Simulation summary

compound; symmetry; case; functional; remark; result
Au1 Cr1 Rh2; #123; 197Au Mössbauer spectrum; r2SCAN meta-GGA; -; "quadrupole splitting (Au) 0.37 mm/s; field gradient Vzz (Au) 3.48 ×10²¹ V/m²; field gradient's asymmetry (Au) 0.00"
Sc2IrGe2; P4/mbm; -; r2SCAN meta-GGA; -; "quadrupole coupling size (Ir) 21.7 MHz; highest NQR line (Ir) 10.8 MHz"
LuNbO4 (lutetium niobate); #12; at a temperature of 300 K; r2SCAN meta-GGA; -; "median free path (heat carriers) 11 nm; median speed (heat carriers) 2.8 km/s; median lifetime (heat carriers) 3.4 ps"
Cu2 Hg1 S2 Si1 Te2; #5; H interstitial (H_i); HSE06 hybrid DFT; -; "transition level above valence band (+1/-1) 0.88 eV; transition level below conduction band (+1/-1) 0.13 eV"
monoclinic wolframite scandium niobate; -; substitutional Mg on the Sc site (Mg_Sc), optimal growth conditions for forming the defect; r2SCAN with HSE06 band edges; further charges may be stable; formation energy with Fermi level in mid gap 0.15 eV
Ag2 Cd1 Ga2 S8 Zn3; #1; -; r2SCAN meta-GGA; -; "rms displacement at 298 K (Ag, a) 0.141 Å; rms displacement at 298 K (Ag, b) 0.155 Å; rms displacement at 298 K (Ag, c) 0.153 Å; rms displacement at 298 K (Cd, a) 0.126 Å; rms displacement at 298 K (Cd, b) 0.127 Å; rms displacement at 298 K (Cd, c) 0.120 Å"
Au2 La5 Pd5; #12; 197Au Mössbauer spectrum; r2SCAN meta-GGA; -; "quadrupole splitting (Au) 3.56 mm/s; field gradient Vzz (Au) 31.6 ×10²¹ V/m²; field gradient's asymmetry (Au) 0.62"
Br5 K2 Ni1; #123; -; r2SCAN meta-GGA; -; Curie Weiss temperature -135 K